HSE06 hybrid DFT predicts that a Mg-on-Si substitution complexed with a N-on-C substitution in 4H-SiC in P6₃mc (4H polytype, charge +1, spin 1, on the hexagonal site of C and the quasi-cubic site of Si, about Cs symmetry, nucleus: C with 4 Si at 1.88 to 1.90 Å, 2.9 Å from the atom with the most spin, mean of 2 alike) has a ¹³C isotropic hyperfine parameter a_iso of 4.98 MHz, a dipolar ¹³C hyperfine coupling constant T (A∥ = a_iso + 2T) of 3.07 MHz, a local spin population from Voronoi analysis of 0.056 electrons, a spin-up minus spin-down s occupation in the atom's PAW sphere of 0.003 electrons and a spin-up minus spin-down p occupation in the atom's PAW sphere of 0.034 electrons.

DD-PBE0 on HSE06 geometries gives vanadium (V, which isn't a vacancy) on C's site in C in Fd-3m (charge -1, spin 1, about Td symmetry, nucleus: C with 4 C at 1.54 Å, 3.56 Å from the atom with the most spin, mean of 6 alike) a ¹³C isotropic hyperfine parameter a_iso of -0.01 MHz, a dipolar ¹³C hyperfine coupling constant T (A∥ = a_iso + 2T) of 0.46 MHz and a local spin population from Voronoi analysis of 0.000 electrons.